RhPoAt in C2/m, sheet, 1 layer by HSE06+D3(BJ) => electron affinity 3.7 eV
Cs2PaF7 in C2/c, (001) face, 10.4 Å slab by r2SCAN => electron affinity 3.6 eV
SnBiSe in P3m1, sheet, 1 layer by mTASK (remark: doubtful) => electron affinity 2.4 eV
BaOsF6 in R-3m, (11-20) face, 3.8 Å slab by r2SCAN => electron affinity 4.6 eV